Simulation summary

According to DFT-r2SCAN, Sn$_4$Rh$_2$Ni [C2/m] has a volume of 19 Å^3/atom. At the DFT-r2SCAN level, Cu$_2$SiS$_3$ [Imm2] shows a volume of 17 Å^3/atom.